Calculated properties

| formula | space group | theory | result |
|---|---|---|---|
| Pd₂AsTe | #14 | r2SCAN | mean Bader atomic volume of palladium 17.5 Å³; mean Bader atomic volume of arsenic 17.8 Å³; mean Bader atomic volume of tellurium 26.1 Å³ |
| Sr₄Nb₃VO₁₂ | #229 | HSE06 | highest V on-site moment magnitude within atom-centered spheres 1.86 Bohr magnetons |
| C20H32CdN4O6S2 | P-1 | r2SCAN + spin-orbit coupling | valence-band spin splitting 0.00 meV; linear spin-splitting coefficient for holes 0.00 eV Å; conduction band spin-splitting energy 0.00 meV; conduction-band spin-splitting coefficient α 0.00 eV Å |
| Zr₂FeRu₅B₂ | #127 | r2SCAN | partial DOS of Zr 4d states at E_F per eV and Zr atom 0.24; partial DOS of Fe 3d states at E_F per eV and Fe atom 0.30; partial DOS of Ru 4d states at E_F per eV and Ru atom 0.58; partial DOS of B 2p states at E_F per eV and B atom 0.085 |
| Ba2CuGa4Ge3 | P-4m2 | r2SCAN | wavelength of the reflectance dip 570 nm; dip reflectance 53 % |
| Gd₂YCuAl₃Si₂ | #38 | r2SCAN | E_f -0.65 eV per atom |
| Sr₂AgFe₂N₃ | #15 | r2SCAN shifted to the HSE06 gap | RI (long-wavelength limit) 2.99; clamped-ion dielectric permittivity ε(∞) 8.93; 589 nm refractive index 3.51; long-wavelength birefringence 0.314; Δn at 589 nm 1.080; threshold energy for direct absorption of 1 per micrometer 1.52 eV |
| GdCuGa₃ | #107 | r2SCAN | maximum sphere-projected spin moment 7.10 Bohr magnetons |